HSE06 predicts that La7Y24GaO48 in R-3 has a ρ of 5.33 g/cm3 and an energy relative to competing phases of 45 meV per atom.

a search for surface states (r2SCAN) gives rhombohedral CaSnB2O6 in R-3, #148 (face: (1 0 4), atoms: as cut) a computed band gap at the surface of 1.69 eV.